First-principles data

According to DFT-r2SCAN, a Zn atom (neighbours O at 1.89, 1.97 and 2.02 Å; H at 1.65 Å; nearest metal Ga at 3.16 Å; 1.65 Å from the defect) at interstitial H (charge -1; as H on metal; nearest metals Zn at 1.7 Å, In at 1.9 Å, Ga at 3.1 Å, Ga at 3.4 Å and Zn at 3.4 Å) in reduced-density amorphous InGaZnO4 (ρ = 5.53 g cm⁻³) (remark: such values missed their lab check; a learned potential made the glass; usually not the lowest form at this charge) has a nuclear quadrupole coupling constant C_Q of ⁶⁷Zn of 14.6 MHz and an EFG asymmetry parameter η of 0.72.